Calculated properties

With r2SCAN+rVV10, we obtain for anatase TiO2 with 2 La for Ti and 1 W for Ti in 8 formula units (lowest arrangement found, stress-free, space group P1, the ideal anatase cell's axes a ≤ b) (remark: not checked against measurements; the anatase cell is probably only metastable; the anatase cell is partly reconstructed; another form of the cell is lower in this method; includes local shifts around the defects) a polar displacement parallel to a averaged over titanium sites of 0.002 Å, an average polar displacement of Ti along b of 0.005 Å, a c component of the average Ti polar displacement of 0.002 Å and an ionic polarization P_ion (nominal charges) of 3.1 μC/cm2.